Calculated properties

orthorhombic GaMo2Ti3 (space group Cmmm) was studied in r²SCAN, where its N(EF) equals 0.91 per eV per atom.

C8H4Cl2CuN2S4 (space group C2/m) was studied in r²SCAN+rVV10, where its N(EF) equals 0.21 per eV per atom.

Within r²SCAN, tetragonal Pt2YGeSi (space group P4/nmm) is found to have a N(EF) of 0.48 per eV per atom.

Within r²SCAN, YRhBi (space group P-62m) is found to have a N(EF) of 0.51 per eV per atom.

orthorhombic Sn3Al2Sr3 (space group Cmcm) was studied in r²SCAN, where its N(EF) equals 0.19 per eV per atom.

Within r²SCAN, tetragonal Ru2USi2 (space group I4/mmm) is found to have a N(EF) of 0.49 per eV per atom.

Within r²SCAN, tetragonal Sn4IrRh3La2 (space group P-4m2) is found to have a N(EF) of 0.63 per eV per atom.

tetragonal Sn4Rh3NiCa2 (space group P-4m2) was studied in r²SCAN, where its N(EF) equals 0.68 per eV per atom.

tetragonal Ga2ZnPdSr (space group I-4m2) was studied in r²SCAN, where its N(EF) equals 0.54 per eV per atom.

Within r²SCAN, tetragonal GaZn3Pt12 (space group P4/mmm) is found to have a N(EF) of 0.80 per eV per atom.

Within r²SCAN+U, CuCm2O4 (space group I4/mmm) is found to have a N(EF) of 0.14 per eV per atom.

cubic Ga12MgY4 (space group Im-3m) was studied in r²SCAN, where its N(EF) equals 0.43 per eV per atom.

monoclinic PbFrSb (space group C2/m) was studied in r²SCAN+rVV10, where its N(EF) equals 0.12 per eV per atom.

Within r²SCAN+rVV10, AuSb4 (space group P21/c) is found to have a N(EF) of 0.37 per eV per atom.

tetragonal PdCoSb (space group P4/nmm) was studied in r²SCAN, where its N(EF) equals 0.23 per eV per atom.

Within r²SCAN, BaRhPuS3 (space group Cmcm) is found to have a N(EF) of 0.26 per eV per atom.